We ran MVS on a (112̄0)-oriented slab of GaNi₂Y (roughly 12 angstroms thick, using the ordered phase's crystallographic axes, outermost gallium atoms replaced by tin) and found that its density of states N(E) averaged over approximately E_F ± 0.2 eV is 0.675 states/eV per atom. When a neutral Ni-on-S antisite (NiS) (site 2 of 4) in monoclinic NiZr₂S₄ [Cm, No. 8] (vs. pure elements, 35 atoms/cell) is calculated with r2SCAN meta-GGA, the formation enthalpy is 4.1 eV. We ran SCAN on monoclinic ordered Zr₀.₅Ti₀.₅O₂(001) surface [P2₁, No. 4] (film thickness 15.3 Å) and found that its ionization potential is 4.1 eV. We ran r2SCAN meta-GGA on trigonal AgPdV₂S₄(112̄0) surface [P3̄m1, No. 164] (film thickness 4.7 Å) and found that its surface energy γ is 1.0 J/m2. When a (010)-oriented slab of GdSi (gadolinium monosilicide) (with a thickness of about 8 Å) is calculated with GGA-PBEsol, the net spin moment is 3.7 μB per atom. We ran WC on trigonal WZr₂Hf₃Si₆C₁₂ [P31m, No. 157] (remark: doubtful: it includes the strain energy of another functional's geometry) and found that its heat of formation is 0.0 eV per atom. We ran r2SCAN meta-GGA on orthorhombic GaBa₂AsP [Pmmn, No. 59] and found that its density of states N(E) averaged over approximately E_F ± 0.2 eV is 0.350 states/eV per atom. When a neutral Ba vacancy (VBa) (12-fold site) in tetragonal Ti₂Ba₃S₇ [I4/mmm, No. 139] (24-atom supercell) is calculated with r2SCAN+SOC, the theoretical E_gap (HOMO-LUMO) is 0.000 eV. We ran DFT-LDA on a neutral Rb vacancy (VRb) in tetragonal ordered Rb₀.₅Na₀.₅MgP [P4mm, No. 99] (24-atom supercell) (remark: doubtful: the moment doesn't fit the electron count, so bands are partly filled on this k-mesh) and found that its total magnetic moment per cell is 0.627 μB and its largest local magnetic moment (spin contribution) is 0.103 μB. When a Bi atom occupying a Mg lattice site (Bi(Mg)) (site 2 of 2) in orthorhombic Mg₃V₂O₈ (magnesium orthovanadate) [Cmce, No. 64] (1 out of 6) is calculated with r2SCAN meta-GGA, the energy of substitution is 6.0 eV. We ran r2SCAN+rVV10 on orthorhombic Ga₃NP₂ [Imm2, No. 44] and found that its mean atomic volume is 17 Å3/atom. We ran PBEsol+D3 on a neutral Pb vacancy (VPb) in LiNbO3-type PbZnO₃ (vs. pure elements, 40 atoms/cell) (remark: doubtful: it includes the strain energy of another functional's geometry) and found that its formation enthalpy is 8.6 eV.